{"formula": "4H-SiC", "sg": "P63mc", "case": "Ir on C's site, 4H polytype, quasi-cubic (k) C site, charge -1, Ir relaxed off the site, no free-carrier scattering, 1e20 defects/cm³, averaged over directions", "xc": "HSE06 (partly with r²SCAN force constants) + T-matrix and Boltzmann transport", "remark": "the same calculation in r2SCAN missed its lab check on dopants that give free carriers; the defect's scattering is probably a little low; from a small supercell, whose images affect the defect strongly", "LTC at 300 K with the defect modelled solely by changes in interatomic force constants [W/m·K]": 248}